| Formula | Symmetry | Case | Method | Result |
|---|---|---|---|---|
| monoclinic AgPbBr3 | Pm, No. 6 | +2.4% (001) biaxial strain | r2SCAN | longest distance from Br to its first shell of neighbours 3.287 Å |
| orthorhombic CsPbBr3 | - | ε_[001] = +1.6%, uniaxial | r2SCAN | longest distance from Br to its first shell of neighbours 3.256 Å; mean transverse strain -0.437 % |
| Au2Br3Cl | Pm | at 2 GPa | r2SCAN+D3(BJ) | longest distance from Br to its first shell of neighbours 2.554 Å; change in volume -9.315 % |